Task: estimate the r2SCAN+rVV10 result for the reaction Si-H + H2O → Si-OH + H2 of one molecule with one Si-H bond in silicon-rich amorphous SiN:H containing 13 at.% hydrogen (modeled as Si52N56H16) (at one 1.48 Å bond picked as typical, with the attacked Si bonded to 1 H and 3 N, and the leaving H to 1 Si) (remark: barely checked against measurements; the glass is a bond-switching model; probably about 0.2 eV too low, to judge by coupled cluster on molecules).
Answer: transition-state energy relative to the gas-phase molecule and pristine glass 1.24 eV and reaction barrier measured from the molecule's most stable state beside the bond 1.82 eV

Q: What does HSE06 give for a substitutional Re impurity at the Si site (ReSi) in beta-trisilicon tetranitride (net spin 2 μB at charge +1 and 1 μB at charge 0) (remark: such energies were too low in their lab check)?
A: The vertical emission energy for radiative electron capture at charge state +1 is 2.99 eV, the vertical photoionisation energy for electron release from charge state 0 is 4.23 eV, the vertical emission energy for recombination of a valence band hole with the defect in charge state 0 is 1.54 eV and the vertical photoionisation energy for hole release from charge state +1 is 2.78 eV.

Task: estimate the r2SCAN ΔSCF on r2SCAN+rVV10 geometries result for an F atom (in F4W; bonded to W; one of 4 alike) of the adsorbed product of the step O-H* + O-WF5* → (O)2WF4* + HF (earlier: WF6 binds at O-H and loses F as HF) on amorphous SiO2 with 4.1 OH per nm² (coverage 0.69 per nm²) (remark: its lab check passed, but had no case like this; one small patch, and a learned potential made the glass; the surface is metastable, as it has a lower form; the product may have lower forms).
Answer: F 1s XPS binding energy referred to the vacuum level of the surface before adsorption and calibrated to a single measured peak 691.51 eV

Task: estimate the rev-vdW-DF2 result for one K atom on free-standing monolayer 1H-TaS2 with O in place of one S of the upper face (where it lands from below).
Answer: atoms-in-molecules (AIM) charge on K 0.88 e, Hirshfeld-partitioned spin magnetization on K 0.00 μB, net spin magnetization 0 μB and shortest K-S distance 3.04 Å

Task: estimate the HISS result for an O vacancy with added F near the interface of amorphous Al2O3 on amorphous InGaZnO4 (1.5 Å into the amorphous InGaZnO4 from interface 1) (remark: one site in one model; a nearby site is lower; a lower state of another sort isn't counted; a lower structure may be missing; not checked against measurements).
Answer: passivation reaction energy at the midgap Fermi level of amorphous InGaZnO4, chemical potential set by F2 molecules (negative if exothermic) -3.86 eV and defect passivation energy using HF precursor, 1/2 H2 released, mid-gap Fermi level of amorphous InGaZnO4 (negative = energy released) -0.82 eV

Q: What does detailed balance with unit sticking on RPBE//rev-vdW-DF2 give for Al/Ni-terminated NiAl(110) with adsorbed AlHF2 (remark: the same calculation in rev-vdW-DF2 missed its lab check on binding energies)?
A: The log10 of the rate constant for desorption in s⁻¹ at 200 °C is 3.7, the log10 of the rate constant for desorption in s⁻¹ at 300 °C is 6.0 and the log10 of the rate constant for desorption in s⁻¹ at 400 °C is 7.6.

Task: estimate the ωB97M-V//ωB97X-D3(BJ) result for the gas-phase dissociative electron attachment e⁻ + AlH2Et → AlHEt⁻ + H (remark: not checked against measurements).
Answer: minimum energy thermochemically required for the reaction at 0 K 2.62 eV

Q: What does LAK on r2SCAN geometries give for an O atom (bonded to 2 In and 2 Zn; 3.19 Å from the defect) at an O vacancy holding one H (charge -1; as H on metal; the missing O was bonded to 2 In and 2 Zn; nearest metals Zn at 2.1 Å, In at 2.2 Å, In at 2.3 Å, Zn at 2.3 Å and Ga at 3.4 Å) in low-density a-InGaZnO4 (ρ = 5.24 g/cm³) (remark: such values missed their lab check; a learned potential made the glass; it may ionize in a larger cell; metals trap two of the electrons, and in HSE06 such forms are almost never as stable as charge +1; the sign means little, as η is near 1)?
A: The ¹⁷O QCC (C_Q) is 1.70 MHz.

Q: What does ωB97M-V/SMD//B3LYP-D4 with 12 explicit outer waters give for the reaction [Pd(H2O)4]²⁺ + C2H4NO2⁻ ⇌ [Pd(C2H4NO2)(H2O)2]⁺ + 2 H2O in aqueous solution (ligand, in any protonation state: glycinate) (remark: this method missed its lab check; the method's mean absolute error on like measurements is 1.8 log units; a structure keeps a stray imaginary mode)?
A: The log K for binding at 25 °C is 14.9 and the standard Gibbs free energy of reaction at 25 °C is -84.8 kJ/mol.

Task: estimate the ωB97M-V/C-PCM//B3LYP-D4 result for Si–Si bond scission by H2F3⁻ in water for the silicon model cluster SiH(SiH3)2–SiH3 (3 further explicit waters, etchant at 1 mol/L, associative path) (remark: this method missed its lab check).
Answer: Gibbs free energy of the reactant complex relative to the separated reactants at 25 °C 35.4 kJ/mol, ΔG‡(TS1) relative to separated reactants (Si–F formation + 3 H transfers, 25 °C) 90.6 kJ/mol, ΔG(INT) vs. separated reactants (adduct, 25 °C) 76.3 kJ/mol, Gibbs free energy change from the separate reactants to transition state 2 (Si–Si bond rupture with 2 H transfers) at 25 °C 122.0 kJ/mol and G_rel of the product complex (25 °C, reference: infinitely separated reactants) -39.5 kJ/mol

Task: estimate the r2SCAN ΔSCF on r2SCAN+rVV10 geometries result for a Br atom (in Br3Si; bonded to Si; one of 3 alike) of reacted SiBr4 (split into Br3HOSi (with OH from the slab, with no bond to the surface) and Br (on Al)) on OH-terminated amorphous Al2O3 (7.2 OH nm⁻²) (coverage 0.90 per nm²) (remark: not checked against measurements; one small patch, and a learned potential made the glass; the surface is metastable, as it has a lower form; other products may be lower).
Answer: Br 3d5/2 CLS vs. Si-bonded Br in gas-phase SiBr4 -1.29 eV, Br 3d5/2 binding-energy shift excluding final-state relaxation, relative to Br bound to Si in gaseous SiBr4 -0.53 eV and final-state component ΔE_final of the Br 3d5/2 shift from Br bonded to Si in SiBr4 gas -0.76 eV

Task: estimate the r2SCAN-D4//ωB97X-D3(BJ) result for electron-impact dissociative attachment of Si(SiCl3)Cl gas forming Si(SiCl3) and Cl⁻ (remark: not checked against measurements).
Answer: minimum energy thermochemically required for the reaction at 0 K 0.51 eV

Q: What does HSE06-D3(BJ)//r2SCAN+rVV10 give for the etch step (*Si)SiF3 + HF(g) + H2O(g) → *SiH + H2O(g) + SiF4(g) (HF breaking the last Si-Si back bond, with H2O as the proton's relay; once the site has reacted with 2 HF) on (100) surface of Si0.5Ge0.5 in the 2×1 reconstruction with one H at each end of every dimer (at the Si that starts bonded to F at 1.58, F at 1.59, F at 1.59 and Si at 2.33 Å, whose 2.33 Å bond breaks, 1.22 nm² cell) (remark: not checked against measurements; may include the relief of strain in an etched pit; one random arrangement of the alloy)?
A: The energy of the separated products relative to the separated reactants is -1.21 eV, the ΔE (separated reactants → adsorbed products) is -1.83 eV and the ΔE_des for removal of both gas-phase products is 0.62 eV.

Q: What does DD-PBE0 on HSE06 geometries give for a substitutional La impurity at the Zr site (LaZr) in monoclinic zirconium oxide (charge 0, spin 1/2, about C1 symmetry, nucleus: Zr with 7 O at 2.01 to 2.34 Å, 2.12 Å from the atom with the most spin) (remark: a lower, rearranged state exists; the isotropic part lacks core polarization)?
A: The b(⁹¹Zr) (axial hf coupling, A∥ = a + 2b) is -1.12 MHz.

Task: estimate the r2SCAN+rVV10 result for Pb-substituted Ta(110) with 25% Pb in the first atomic layer (remark: the added element's arrangement is assumed).
Answer: E_d − E_F (outermost-layer Ta atoms) 1.12 eV

Q: What does r2SCAN molecular dynamics give for one impact of a neutral 15 eV Ar atom on fluorinated m-HfO2(-111) slab with F coverage of 18.3 nm⁻² (incident along the normal, on a line that passes 1.14 Å from F 1.0 Å above the top and 1.30 Å from Hf 0.5 Å below the top, slab at 0 K, depths below the host's highest atom, negative above it) (remark: the total energy wasn't well conserved; one trajectory, not a mean)?
A: The projectile kinetic energy E_k at time 1.3 fs is 15.02 eV, the projectile kinetic energy E_k at time 8.9 fs is 14.92 eV, the projectile kinetic energy E_k at time 16.7 fs is 13.82 eV, the projectile kinetic energy E_k at time 25.1 fs is 9.61 eV, the projectile kinetic energy E_k at time 35.6 fs is 6.12 eV and the projectile kinetic energy E_k at time 52.1 fs is 0.99 eV.

Task: estimate the r2SCAN+rVV10//rev-vdW-DF2 result for the reaction SiCl4* → SiCl3* + Cl* on Si-terminated tetragonal MoSi2(112) precovered with 3.2 CH per nm² (1.24 nm² cell) (remark: not checked against measurements).
Answer: reaction energy relative to isolated adsorbed species, without coadsorbate interactions -1.90 eV

Task: estimate the rev-vdW-DF2 result for the reaction CH3OH* → CH3* + OH* on Ni/Si-terminated NiSi(111) (remark: this method missed its lab check).
Answer: activation energy from the adsorbed reactant 0.87 eV and saddle-point energy with respect to the gaseous reactant 0.02 eV

Q: What does RPBE//r2SCAN+rVV10 give for the reaction H2O(g) → O(surface) + H2(g) on copper (100) surface, bare before adsorption, with 15.8 × 10¹⁴ O atoms/cm² adsorbed (1.01 nm² cell) (remark: r2SCAN+rVV10 missed its lab check; a rebuilt layer, which a real surface needn't reach; r2SCAN+rVV10's magnetism here may be an artefact)?
A: The average ΔE of reaction over the coverage range from zero to the present coverage is 1.42 eV.

Task: estimate the optB88-vdW//r2SCAN+rVV10 result for the reaction Ru(dmpd)2 → C14H21Ru* + H* (by C-H scission; Ru(dmpd)2 = bis(2,4-dimethylpentadienyl)ruthenium) at a full inhibitor layer of acetic acid (bound by AcOH → C2H3O2* + ½ H2; 7.6 per nm²), less one molecule per cell, on pristine Ru(0001) (1.57 nm² cell) (remark: not checked against measurements; a product has no bond to the surface, and might desorb).
Answer: final-state energy with products adsorbed, relative to reactants at infinite separation 0.43 eV

Task: estimate the ωB97X-D3(BJ) result for gaseous Ni(CH2CHCH2)2.
Answer: dipole moment μ 0.00 D

Task: estimate the rev-vdW-DF2 result for an adlayer of HCOO on Mo(110) (1.12 nm² cell) (remark: at best metastable in rev-vdW-DF2; a forced packing, past saturation).
Answer: mean formation energy per adsorbate at 12.5 per nm², referenced to H2O(g), CH4(g) and H2(g) 1.43 eV

Task: estimate the r2SCAN + Landauer transport result for O at the Σ9 (221)[1-10] symmetric tilt grain boundary in fcc Rh (interstitial, 1.15 solute atoms per nm²) (remark: this method missed its lab check on pure metals' clean boundaries; may not be converged).
Answer: excess specific resistance relative to the clean boundary 0.030 fΩ m², RA 0.434 fΩ m², mean electron reflectance 49.5 % and Landauer conductance divided by cross-sectional area 1.139 ×10¹⁵ S/m²

Q: What does r²SCAN give for an O atom (bonded to 4 Zn; 3.52 Å from the defect) at an O vacancy (charge 0; the missing O was bonded to 4 Zn; nearest metals Zn at 1.6 Å, Zn at 1.7 Å, Zn at 1.7 Å, Zn at 1.9 Å and Zn at 3.7 Å) in amorphous gallium zinc oxide with an atomic Ga:Zn ratio of 1:5 (remark: not checked against measurements; a learned potential made the glass; with the core hole its sign may differ)?
A: The initial-state O 1s binding energy relative to the average for oxygen in the defect-free film is 0.06 eV and the ΔE_B(O 1s, initial state) with respect to the same site in the defect-free cell is -0.10 eV.